{"compound": "bare Mo(110) surface versus an amorphous Si3N4 surface with 4.3 NH2 per nm² and 4.3 NH per nm²", "system": "initial uptake of MoCl5 after the inhibitor butanoic acid (100 Pa; a full layer wherever it stays), precursor at 10 Pa", "method": "transition-state theory on rev-vdW-DF2//r2SCAN+rVV10 (no better than guessing on published processes)", "remark": "this method missed its lab check on sticking probabilities; first steps on ideal surfaces, not a film's selectivity; one patch of a glass that a learned potential made; the limits are for a further step that takes 1 s or no time; the slab has a lower form; this approach missed its lab check on selectivity; uptake on Si3N4 is rough", "lower limit of log10 of the uptake rate on Mo(110) over that on Si3N4 (250 °C)": 10.2, "upper limit of log10 of the uptake rate on Mo(110) over that on Si3N4 (250 °C)": 19.5}